At the DFT (PBEsol) level, ScTaO4 [I41/amd] shows a directionally averaged hole effective mass (harmonic mean) of 1.752 m0.
At the optB88-vdW level, CaMgAsBr [P4/nmm] shows a directionally averaged hole effective mass (harmonic mean) of 0.968 m0.
At the PBEsol+SOC level, Sc2AlN3 [Pmmm] shows a directionally averaged hole effective mass (harmonic mean) of 0.315 m0.
According to DFT (PBEsol), Li3AgSr4As4 [I-42m] (remark: doubtful) has a directionally averaged hole effective mass (harmonic mean) of 0.219 m0.
At the r2SCAN+SOC level, Fr2Ag3Cl5 [C2/m] (remark: doubtful) shows a directionally averaged hole effective mass (harmonic mean) of 2.292 m0.
According to DFT (PBEsol), Ba3OS2 [P-3m1] has a directionally averaged hole effective mass (harmonic mean) of 0.637 m0, a Voigt–Reuss–Hill shear modulus of 23.23 GPa, a Hill Young's modulus EH of 60.73 GPa, a c11 of 75.68 GPa and a c12 of 43.60 GPa.
At the TASK level, HfZr2O6 [P-31m] shows a directionally averaged hole effective mass (harmonic mean) of 1.164 m0.
According to DFT (PBEsol), Mg2SnS3 [P-3m1] has a directionally averaged hole effective mass (harmonic mean) of 0.434 m0, a Voigt–Reuss–Hill shear modulus of 39.90 GPa, a Hill Young's modulus EH of 101.0 GPa, a c11 of 116.6 GPa and a c12 of 43.18 GPa.